{"formula": "Sc2TiN3", "sg": "#71", "case": "using the Sc2ZrN3 cell parameters", "xc": "PBEsol", "minimum optical phonon frequency ω_min at the Γ point (imaginary modes negative) [1/cm]": 148.9}
{"formula": "TiRhZn", "sg": "#15", "xc": "PET-OMat-S (machine-learned potential)", "minimum optical phonon frequency ω_min at the Γ point (imaginary modes negative) [1/cm]": 106.0}
{"formula": "TiPt2Se5Te", "sg": "#8", "xc": "r²SCAN+D3(BJ)", "minimum optical phonon frequency ω_min at the Γ point (imaginary modes negative) [1/cm]": 31.44}
{"formula": "ordered Mg0.25Hg0.75Se0.75Te0.25", "sg": "#25", "xc": "PBEsol", "minimum optical phonon frequency ω_min at the Γ point (imaginary modes negative) [1/cm]": 15.38}
{"formula": "YScGaN3", "sg": "#156", "xc": "PET-OMat-S (machine-learned potential)", "minimum optical phonon frequency ω_min at the Γ point (imaginary modes negative) [1/cm]": 77.18}
{"formula": "Sc2S3 (scandium sesquisulfide)", "sg": "#167", "xc": "r²SCAN", "minimum optical phonon frequency ω_min at the Γ point (imaginary modes negative) [1/cm]": 122.0, "ε∞ (isotropic average)": 7.419, "polarization-averaged long-wavelength refractive index": 2.724, "linear birefringence (e-ray index minus o-ray index)": 0.021}
{"formula": "SiGe4C", "sg": "#156", "case": "ε = +2.25% along [1-100], all other strain components zero", "xc": "HSE06", "minimum optical phonon frequency ω_min at the Γ point (imaginary modes negative) [1/cm]": 69.65}
{"formula": "HfV2Rh9", "sg": "P-3m1", "case": "+1.6% biaxial strain in the (0001) plane, other dimensions held", "xc": "r²SCAN", "minimum optical phonon frequency ω_min at the Γ point (imaginary modes negative) [1/cm]": 72.74}
{"formula": "chalcopyrite ZnGeSb2", "case": "+3% (001) biaxial strain, out-of-plane dimension fixed", "xc": "r²SCAN", "minimum optical phonon frequency ω_min at the Γ point (imaginary modes negative) [1/cm]": 58.51}
{"formula": "Cd6HgTe7", "sg": "#160", "xc": "PBEsol", "minimum optical phonon frequency ω_min at the Γ point (imaginary modes negative) [1/cm]": 15.08, "average κL at 300 K [W/(m·K)]": 2.606, "κ_lat ⊥ c at 300 K [W/(m·K)]": 2.741, "κph ∥ c at 300 K [W/(m·K)]": 2.337, "orientation-averaged phonon thermal conductivity at 300 K for isotopically pure material [W/(m·K)]": 2.630}
{"formula": "ordered Ta3Mo0.5W1.5", "sg": "#38", "xc": "r²SCAN", "minimum optical phonon frequency ω_min at the Γ point (imaginary modes negative) [1/cm]": 73.37}
{"formula": "TiNiGe", "sg": "#189", "xc": "MACE-MPA-0 (machine-learned potential)", "minimum optical phonon frequency ω_min at the Γ point (imaginary modes negative) [1/cm]": 96.79}
{"formula": "ordered In0.2Al0.8P0.2Sb0.8", "sg": "#82", "xc": "PBEsol", "minimum optical phonon frequency ω_min at the Γ point (imaginary modes negative) [1/cm]": 65.87, "ε∞ (isotropic average)": 12.35, "polarization-averaged long-wavelength refractive index": 3.514}
{"formula": "La2CaAl", "sg": "#123", "xc": "PBEsol", "remark": "doubtful: it relaxed to a cell whose proportions differ from the given one's by over 8%", "minimum optical phonon frequency ω_min at the Γ point (imaginary modes negative) [1/cm]": 63.82}
{"formula": "KLaS2 (potassium lanthanum sulfide)", "sg": "#166", "case": "[1-100] axis strained uniaxially by -3%", "xc": "PET-OMat-S (machine-learned potential)", "minimum optical phonon frequency ω_min at the Γ point (imaginary modes negative) [1/cm]": 86.82}
{"formula": "HfWB2", "sg": "#38", "xc": "PET-OMAD-S (machine-learned potential)", "minimum optical phonon frequency ω_min at the Γ point (imaginary modes negative) [1/cm]": 153.4}